We ran r2SCAN+rVV10 on the reaction OH* + MeSO3H → O3SMe* + H2O (surface group's replacement) on m-ZrO₂(1̄11) surface hydroxylated with 4.5 bridge-bonded OH per nm² (in-plane supercell area 1.33 nm²) (remark: the product isn't quite the equation's) and found that its formed Zr-O bond length in the final state (FS) is 2.30 angstrom.
We ran r2SCAN+rVV10 on the reaction ZrCl4 → ZrCl3* + Cl* on amorphous HfO₂ with 6.7 OH per 100 Å² of surface (in-plane cell area 1.19 nm²) (remark: one patch of a glass that a learned potential made) and found that its final-state (FS) bond length of the new Zr–O bond is 2.03 angstrom and its final-state (FS) bond length of the new Cl–Hf bond is 2.57 angstrom.